r2SCAN meta-GGA predicts that In4P6N12S (space group Cm) has an electron band mass of 1.40 m_e. r2SCAN+rVV10 predicts that Cs2Hg2GeBr4 (space group I4/mmm) has an electron band mass of 0.09 m_e. r2SCAN meta-GGA gives BiCuNpO6 (space group #163) an electron band mass of 7.30 m_e. r2SCAN+rVV10 predicts that C19H17NaO19Zn3 (space group #1) has an electron band mass of 27.00 m_e. r2SCAN meta-GGA predicts that NaAcPdO3 (space group Immm) has an electron band mass of 0.52 m_e. r2SCAN+rVV10 gives Pb(XeF2)3(PF6)2 (space group #12) an electron band mass of 1.70 m_e. r2SCAN meta-GGA gives YRhZn4 (space group #216) an electron band mass of 0.75 m_e. r2SCAN meta-GGA predicts that MnGa2PoO8 (space group #65) has an electron band mass of 0.38 m_e. r2SCAN+U gives Ca2CrVO6 (space group P21/c) an electron band mass of 1.20 m_e. r2SCAN+rVV10 predicts that NaOH·H2O (space group #61) has an electron band mass of 0.50 m_e. r2SCAN meta-GGA gives Tl4Sb2O5 (space group #8) an electron band mass of 0.72 m_e. r2SCAN+rVV10 gives Rb2PdPt2S4 (space group #69) an electron band mass of 1.20 m_e. r2SCAN+U predicts that RbMnGaF6 (space group #149) has an electron band mass of 0.59 m_e. r2SCAN+rVV10 predicts that C4H12N2S2Zn (space group #15) has an electron band mass of 1.60 m_e. r2SCAN meta-GGA gives SrLaO2(O2) (space group Cm) an electron band mass of 3.70 m_e. r2SCAN+U predicts that La2NiIrO6 (space group P-1) has an electron band mass of 8.30 m_e. r2SCAN+rVV10 predicts that C2H9Ag2N2S3Sb (space group #7) has an electron band mass of 1.20 m_e. r2SCAN+rVV10 gives Cs3RbMo2S8 (space group P-3m1) an electron band mass of 1.90 m_e. r2SCAN+rVV10 predicts that Ba4P2O (space group #139) has an electron band mass of 0.31 m_e. r2SCAN+U predicts that La3CoGa2O9 (space group #164) has an electron band mass of 0.99 m_e. r2SCAN+rVV10 predicts that TlTbIn2Cl6 (space group #146) has an electron band mass of 1.10 m_e. r2SCAN meta-GGA gives Y2(SO4)3 (space group #15) an electron band mass of 6.10 m_e. r2SCAN meta-GGA gives Be2B24C (space group #21) an electron band mass of 0.75 m_e. r2SCAN+rVV10 predicts that InGa2I3 (space group I4/mmm) has an electron band mass of 0.32 m_e.